Computed values

We ran r2SCAN with HSE06's shift on amorphous ITZO (In:Sn:Zn = 45:35:20) (remark: a learned potential made the glass) and found that its refractive index at a wavelength of 633 nm is 2.106.
When amorphous Si-P-La-O (cation ratio Si:P:La = 78:12:10) is calculated with r2SCAN with HSE06's shift (remark: a learned potential made the glass), the refractive index at a wavelength of 633 nm is 1.535.
We ran r2SCAN with HSE06's shift on amorphous Zn-Sn-Ga-Hf-O (cation ratio Zn:Sn:Ga:Hf = 45:25:18:12) (remark: a learned potential made the glass) and found that its refractive index at a wavelength of 633 nm is 2.002.
When amorphous SiC0.435N0.739 (2.993 g/cc) is calculated with r2SCAN with HSE06's shift (remark: a learned potential made the glass; this method failed a lab check: refractive index), the refractive index at a wavelength of 633 nm is 2.399.
We ran r2SCAN with HSE06's shift on amorphous ITZO (Zn:Sn:In = 64:31:5) (remark: a learned potential made the glass) and found that its refractive index at a wavelength of 633 nm is 2.087.
When amorphous Ga-Sn-Zn-O (cation ratio Ga:Sn:Zn = 50:29:21) is calculated with r2SCAN with HSE06's shift (remark: a learned potential made the glass), the refractive index at a wavelength of 633 nm is 1.991.
We ran r2SCAN with HSE06's shift on amorphous Sn-Mg-Zn-Hf-O (cation ratio Sn:Mg:Zn:Hf = 61:18:14:7) (remark: a learned potential made the glass) and found that its refractive index at a wavelength of 633 nm is 2.027.
When amorphous SiN0.053 (2.368 g/cc) is calculated with r2SCAN with HSE06's shift (remark: a learned potential made the glass; this method failed a lab check: refractive index), the refractive index at a wavelength of 633 nm is 4.178.